Crystal	Symmetry	Functional	Remark	Heat of formation [eV per atom]
Sn$_5$Si$_3$	P$\bar{4}$3m	DFT-PBEsol	-	0.13
KCrS$_2$	R$\bar{3}$m	DFT-PBE	-	-1.08
ScAlAs$_2$	R$\bar{3}$m	DFT (LDA)	-	-0.77
Au2AgSn	Cmcm	optB88-vdW	doubtful: it includes the strain energy of another functional's geometry	0.05